TASK on r2SCAN+rVV10 geometries run on Pca2_1 Hf0.5Zr0.5O2(001) ferroelectric capacitor with Si-terminated CoSi2(001) electrodes under short-circuit boundary conditions, 8 cation planes thick, ordered alloy, fluorite-type CoSi2 strained to fit the film, abrupt single-domain model, polarization counted from cubic fluorite, with 1/2 N added for each outermost cation at its top interface (remark: not checked against measurements; the electrode is strained by up to 5.1%) finished: change in mean electron barrier of both interfaces on polarization reversal (Pup − P_down) = -0.13 eV
r2SCAN+rVV10 run on ferroelectric Pca2_1 HfO2(111) film sandwiched between Ru(0001) electrodes under short-circuit conditions, 6 cation planes thick, hcp Ru strained to fit the film, abrupt single-domain model, polarization counted from cubic fluorite, with 1/2 O removed and 1/2 N added for each outermost cation at its top interface (remark: not checked against measurements) finished: change in mean electron barrier of both interfaces on polarization reversal (Pup − P_down) = -0.20 eV, energy of the up-polarized state relative to the down-polarized state = -0.22 J m-2, V_top for equally stable P↑ and P↓ states (first order) = 0.33 V